rhombohedral Al1 Si1 Te1 (R3̄m, No. 166), temperature: 300 by Boltzmann equation in PET-MAD, on a structure that the potential relaxed and DFT didn't => off-diagonal fraction κOD/κL at 300 K (phonon Boltzmann transport, MLFF) 0.16 %, four-phonon scattering fraction for heat-carrying phonons at 300 K (BTE, MLIP) 7.6 %, phonon MFP at 50% of cumulative κL at 300 K from the Boltzmann transport equation with an MLIP 198.1 nm, MLIP lattice thermal conductivity in the a direction at 300 K from the phonon BTE 36.83 W/m·K, b-axis lattice thermal conductivity at 300 K (machine-learned interatomic potential, phonon BTE) 36.83 W/m·K, c-axis phonon thermal conductivity κph at T = 300 K (Boltzmann transport equation, MLFF) 2.82 W/m·K
triclinic Ga4 Ni3 O24 P6 (P1̄, No. 2), temperature: 300, grain: 20 by Boltzmann equation in PET-OMat, on a structure that the potential relaxed and DFT didn't => off-diagonal fraction κOD/κL at 300 K (phonon Boltzmann transport, MLFF) 23.05 %, four-phonon scattering fraction for heat-carrying phonons at 300 K (BTE, MLIP) 11.5 %, phonon MFP at 50% of cumulative κL at 300 K from the Boltzmann transport equation with an MLIP 14.3 nm, MLIP lattice thermal conductivity in the a direction at 300 K from the phonon BTE 2.59 W/m·K, b-axis lattice thermal conductivity at 300 K (machine-learned interatomic potential, phonon BTE) 2.05 W/m·K, c-axis phonon thermal conductivity κph at T = 300 K (Boltzmann transport equation, MLFF) 1.68 W/m·K
rhombohedral copper aluminum oxide (R3̄m, No. 166), temperature: 300 by Boltzmann equation in PET-MAD, on a structure that the potential relaxed and DFT didn't => off-diagonal fraction κOD/κL at 300 K (phonon Boltzmann transport, MLFF) 0.30 %, four-phonon scattering fraction for heat-carrying phonons at 300 K (BTE, MLIP) 9.4 %, phonon MFP at 50% of cumulative κL at 300 K from the Boltzmann transport equation with an MLIP 85.5 nm, MLIP lattice thermal conductivity in the a direction at 300 K from the phonon BTE 51.00 W/m·K, b-axis lattice thermal conductivity at 300 K (machine-learned interatomic potential, phonon BTE) 51.00 W/m·K, c-axis phonon thermal conductivity κph at T = 300 K (Boltzmann transport equation, MLFF) 77.26 W/m·K; vs lab value: thermal conductivity 3.5 W/(m K) (delafossite, 298 K)
cubic ordered In₀.₇₅Al₀.₂₅Bi (P4̄3m, No. 215), temperature: 300 by Boltzmann equation in PET-MAD, on a structure that the potential relaxed and DFT didn't => off-diagonal fraction κOD/κL at 300 K (phonon Boltzmann transport, MLFF) 0.92 %, four-phonon scattering fraction for heat-carrying phonons at 300 K (BTE, MLIP) 40.7 %, phonon MFP at 50% of cumulative κL at 300 K from the Boltzmann transport equation with an MLIP 627.5 nm, MLIP lattice thermal conductivity in the a direction at 300 K from the phonon BTE 10.37 W/m·K, b-axis lattice thermal conductivity at 300 K (machine-learned interatomic potential, phonon BTE) 10.37 W/m·K, c-axis phonon thermal conductivity κph at T = 300 K (Boltzmann transport equation, MLFF) 10.37 W/m·K
orthorhombic cadmium selenite (Pnma, No. 62), temperature: 300 by Boltzmann equation in PET-MAD, on a structure that the potential relaxed and DFT didn't => off-diagonal fraction κOD/κL at 300 K (phonon Boltzmann transport, MLFF) 8.51 %, four-phonon scattering fraction for heat-carrying phonons at 300 K (BTE, MLIP) 6.5 %, phonon MFP at 50% of cumulative κL at 300 K from the Boltzmann transport equation with an MLIP 18.6 nm, MLIP lattice thermal conductivity in the a direction at 300 K from the phonon BTE 3.25 W/m·K, b-axis lattice thermal conductivity at 300 K (machine-learned interatomic potential, phonon BTE) 3.72 W/m·K, c-axis phonon thermal conductivity κph at T = 300 K (Boltzmann transport equation, MLFF) 4.25 W/m·K
alpha-vanadium pentoxide, temperature: 300 by Boltzmann equation in PET-MAD, on a structure that the potential relaxed and DFT didn't => off-diagonal fraction κOD/κL at 300 K (phonon Boltzmann transport, MLFF) 6.37 %, four-phonon scattering fraction for heat-carrying phonons at 300 K (BTE, MLIP) 11.8 %, phonon MFP at 50% of cumulative κL at 300 K from the Boltzmann transport equation with an MLIP 11.2 nm, MLIP lattice thermal conductivity in the a direction at 300 K from the phonon BTE 9.22 W/m·K, b-axis lattice thermal conductivity at 300 K (machine-learned interatomic potential, phonon BTE) 5.30 W/m·K, c-axis phonon thermal conductivity κph at T = 300 K (Boltzmann transport equation, MLFF) 2.05 W/m·K; vs lab value: thermal conductivity 4.4 W/(m K) (298 K)
orthorhombic Be1 Mg1 O4 Zn2 (Pmn2₁, No. 31), temperature: 300 by Boltzmann equation in PET-MAD, on a structure that the potential relaxed and DFT didn't => off-diagonal fraction κOD/κL at 300 K (phonon Boltzmann transport, MLFF) 1.00 %, four-phonon scattering fraction for heat-carrying phonons at 300 K (BTE, MLIP) 4.0 %, phonon MFP at 50% of cumulative κL at 300 K from the Boltzmann transport equation with an MLIP 126.2 nm, MLIP lattice thermal conductivity in the a direction at 300 K from the phonon BTE 22.07 W/m·K, b-axis lattice thermal conductivity at 300 K (machine-learned interatomic potential, phonon BTE) 19.03 W/m·K, c-axis phonon thermal conductivity κph at T = 300 K (Boltzmann transport equation, MLFF) 22.88 W/m·K
tetragonal Ag1 Al1 Mg2 Po4 (I4̄2m, No. 121), temperature: 300 by Boltzmann equation in PET-MAD, on a structure that the potential relaxed and DFT didn't => off-diagonal fraction κOD/κL at 300 K (phonon Boltzmann transport, MLFF) 2.00 %, four-phonon scattering fraction for heat-carrying phonons at 300 K (BTE, MLIP) 21.0 %, phonon MFP at 50% of cumulative κL at 300 K from the Boltzmann transport equation with an MLIP 93.7 nm, MLIP lattice thermal conductivity in the a direction at 300 K from the phonon BTE 2.70 W/m·K, b-axis lattice thermal conductivity at 300 K (machine-learned interatomic potential, phonon BTE) 2.70 W/m·K, c-axis phonon thermal conductivity κph at T = 300 K (Boltzmann transport equation, MLFF) 2.93 W/m·K
orthorhombic Cd1 K2 Sb2 Sr1 (Pmc2₁, No. 26), temperature: 300 by Boltzmann equation in PET-MAD, on a structure that the potential relaxed and DFT didn't => off-diagonal fraction κOD/κL at 300 K (phonon Boltzmann transport, MLFF) 16.90 %, four-phonon scattering fraction for heat-carrying phonons at 300 K (BTE, MLIP) 8.5 %, phonon MFP at 50% of cumulative κL at 300 K from the Boltzmann transport equation with an MLIP 11.1 nm, MLIP lattice thermal conductivity in the a direction at 300 K from the phonon BTE 1.02 W/m·K, b-axis lattice thermal conductivity at 300 K (machine-learned interatomic potential, phonon BTE) 0.56 W/m·K, c-axis phonon thermal conductivity κph at T = 300 K (Boltzmann transport equation, MLFF) 0.79 W/m·K
GaGeO3 (P-31m), temperature: 300 by Boltzmann equation in PET-MAD, on a structure that the potential relaxed and DFT didn't => off-diagonal fraction κOD/κL at 300 K (phonon Boltzmann transport, MLFF) 1.71 %, four-phonon scattering fraction for heat-carrying phonons at 300 K (BTE, MLIP) 3.1 %, phonon MFP at 50% of cumulative κL at 300 K from the Boltzmann transport equation with an MLIP 134.4 nm, MLIP lattice thermal conductivity in the a direction at 300 K from the phonon BTE 26.20 W/m·K, b-axis lattice thermal conductivity at 300 K (machine-learned interatomic potential, phonon BTE) 26.20 W/m·K, c-axis phonon thermal conductivity κph at T = 300 K (Boltzmann transport equation, MLFF) 15.31 W/m·K
CaTe (F-43m), temperature: 300 by Boltzmann equation in PET-MAD, on a structure that the potential relaxed and DFT didn't => off-diagonal fraction κOD/κL at 300 K (phonon Boltzmann transport, MLFF) 1.14 %, four-phonon scattering fraction for heat-carrying phonons at 300 K (BTE, MLIP) 19.7 %, phonon MFP at 50% of cumulative κL at 300 K from the Boltzmann transport equation with an MLIP 33.2 nm, MLIP lattice thermal conductivity in the a direction at 300 K from the phonon BTE 4.42 W/m·K, b-axis lattice thermal conductivity at 300 K (machine-learned interatomic potential, phonon BTE) 4.42 W/m·K, c-axis phonon thermal conductivity κph at T = 300 K (Boltzmann transport equation, MLFF) 4.42 W/m·K
tetragonal O6 Sn2 Ti1 (P4₂/mnm, No. 136), temperature: 300 by Boltzmann equation in PET-MAD, on a structure that the potential relaxed and DFT didn't => off-diagonal fraction κOD/κL at 300 K (phonon Boltzmann transport, MLFF) 2.44 %, four-phonon scattering fraction for heat-carrying phonons at 300 K (BTE, MLIP) 3.8 %, phonon MFP at 50% of cumulative κL at 300 K from the Boltzmann transport equation with an MLIP 54.1 nm, MLIP lattice thermal conductivity in the a direction at 300 K from the phonon BTE 18.62 W/m·K, b-axis lattice thermal conductivity at 300 K (machine-learned interatomic potential, phonon BTE) 18.62 W/m·K, c-axis phonon thermal conductivity κph at T = 300 K (Boltzmann transport equation, MLFF) 20.16 W/m·K
orthorhombic Be1 O2 Zn1 (Pna2₁, No. 33), temperature: 300 by Boltzmann equation in PET-MAD, on a structure that the potential relaxed and DFT didn't => off-diagonal fraction κOD/κL at 300 K (phonon Boltzmann transport, MLFF) 1.72 %, four-phonon scattering fraction for heat-carrying phonons at 300 K (BTE, MLIP) 4.3 %, phonon MFP at 50% of cumulative κL at 300 K from the Boltzmann transport equation with an MLIP 150.4 nm, MLIP lattice thermal conductivity in the a direction at 300 K from the phonon BTE 18.36 W/m·K, b-axis lattice thermal conductivity at 300 K (machine-learned interatomic potential, phonon BTE) 21.59 W/m·K, c-axis phonon thermal conductivity κph at T = 300 K (Boltzmann transport equation, MLFF) 22.83 W/m·K
triclinic Bi4 O7 (P1̄, No. 2), temperature: 300 by Boltzmann equation in PET-MAD, on a structure that the potential relaxed and DFT didn't => off-diagonal fraction κOD/κL at 300 K (phonon Boltzmann transport, MLFF) 45.11 %, four-phonon scattering fraction for heat-carrying phonons at 300 K (BTE, MLIP) 18.7 %, phonon MFP at 50% of cumulative κL at 300 K from the Boltzmann transport equation with an MLIP 4.0 nm, MLIP lattice thermal conductivity in the a direction at 300 K from the phonon BTE 0.95 W/m·K, b-axis lattice thermal conductivity at 300 K (machine-learned interatomic potential, phonon BTE) 0.88 W/m·K, c-axis phonon thermal conductivity κph at T = 300 K (Boltzmann transport equation, MLFF) 1.33 W/m·K
Ti(CO3)2 (Pa-3), temperature: 300 by Boltzmann equation in PET-MAD, on a structure that the potential relaxed and DFT didn't => off-diagonal fraction κOD/κL at 300 K (phonon Boltzmann transport, MLFF) 42.00 %, four-phonon scattering fraction for heat-carrying phonons at 300 K (BTE, MLIP) 24.0 %, phonon MFP at 50% of cumulative κL at 300 K from the Boltzmann transport equation with an MLIP 3.4 nm, MLIP lattice thermal conductivity in the a direction at 300 K from the phonon BTE 1.45 W/m·K, b-axis lattice thermal conductivity at 300 K (machine-learned interatomic potential, phonon BTE) 1.45 W/m·K, c-axis phonon thermal conductivity κph at T = 300 K (Boltzmann transport equation, MLFF) 1.45 W/m·K
Ga4SnO7 (Pmn21), temperature: 300 by Boltzmann equation in PET-MAD, on a structure that the potential relaxed and DFT didn't => off-diagonal fraction κOD/κL at 300 K (phonon Boltzmann transport, MLFF) 7.25 %, four-phonon scattering fraction for heat-carrying phonons at 300 K (BTE, MLIP) 16.1 %, phonon MFP at 50% of cumulative κL at 300 K from the Boltzmann transport equation with an MLIP 38.8 nm, MLIP lattice thermal conductivity in the a direction at 300 K from the phonon BTE 3.78 W/m·K, b-axis lattice thermal conductivity at 300 K (machine-learned interatomic potential, phonon BTE) 3.46 W/m·K, c-axis phonon thermal conductivity κph at T = 300 K (Boltzmann transport equation, MLFF) 3.62 W/m·K